| Crystal | Symmetry | Method | Remark | Result |
|---|---|---|---|---|
| monoclinic BeZnCdS2Se | P21, No. 4 | DFT-HSE06 | - | directionally averaged hole effective mass (harmonic mean) 0.419 m0; Hill-averaged shear modulus GH 32.93 GPa; VRH-averaged elastic modulus E 85.64 GPa; highest Γ-point phonon frequency of the simulation cell 547.7 cm^-1; energy relative to the composition-weighted average of Be2CdS2Se and Zn2CdS2Se in their Cmc21 forms 4.201 meV per atom; Poisson's ratio from the Hill-averaged bulk and shear moduli 0.300 |
| Pb4AsI5 | C2/m | DFT-r2SCAN | - | directionally averaged hole effective mass (harmonic mean) 0.255 m0 |
| BeAg2I2Br2 | Fmm2 | DFT-PBEsol | doubtful | directionally averaged hole effective mass (harmonic mean) 0.725 m0 |
| triclinic ordered SrAl3.5Ga0.5S7 | P1, No. 1 | optPBE-vdW | doubtful | directionally averaged hole effective mass (harmonic mean) 1.083 m0 |
| InAl3Sb4 | P-4m2 | DFT (LDA) | - | directionally averaged hole effective mass (harmonic mean) 0.146 m0 |
| monoclinic ordered Mg0.75Zn0.25S0.75Te0.25 | Pm, No. 6 | DFT-r2SCAN | - | directionally averaged hole effective mass (harmonic mean) 0.416 m0 |
| rhombohedral Y2SeH4 | R-3m, No. 166 | r2SCAN-L | - | directionally averaged hole effective mass (harmonic mean) 0.159 m0 |
| NaSnCl3 | Cmc21 | rVV10 | doubtful | directionally averaged hole effective mass (harmonic mean) 1.405 m0 |
| tetragonal Rb2NbSeBr5 | I4mm, No. 107 | DFT-PBEsol | doubtful | directionally averaged hole effective mass (harmonic mean) 1.225 m0 |
| trigonal Ag2AsGaO4 | P-3m1, No. 164 | WC | - | directionally averaged hole effective mass (harmonic mean) 2.551 m0 |
| rhombohedral Li2TeI6 | R-3, No. 148 | optB88-vdW | - | directionally averaged hole effective mass (harmonic mean) 1.409 m0 |
| monoclinic Fr2Ag5AuS4 | C2/m, No. 12 | DFT-PBEsol | - | directionally averaged hole effective mass (harmonic mean) 0.543 m0; Hill-averaged shear modulus GH 7.15 GPa; VRH-averaged elastic modulus E 18.03 GPa; highest Γ-point phonon frequency of the simulation cell 358.6 cm^-1; Poisson's ratio from the Hill-averaged bulk and shear moduli 0.261; aggregate compressional wave velocity VP 1.937 km s⁻¹ |
| tetragonal Ba2MgS2I2 | I4/mmm, No. 139 | DFT-PBEsol | - | directionally averaged hole effective mass (harmonic mean) 0.862 m0; Hill-averaged shear modulus GH 19.56 GPa; VRH-averaged elastic modulus E 49.62 GPa; C11 73.44 GPa; C12 27.78 GPa |
| In3Al3P5Bi | Cm | PBEsol+D3 | - | directionally averaged hole effective mass (harmonic mean) 0.190 m0 |
| orthorhombic Pb2HfSnO6 | Imm2, No. 44 | DFT-PBEsol | - | directionally averaged hole effective mass (harmonic mean) 1.622 m0 |
| TiSiO4 | F-43m | DFT (LDA) | doubtful | directionally averaged hole effective mass (harmonic mean) 1.603 m0 |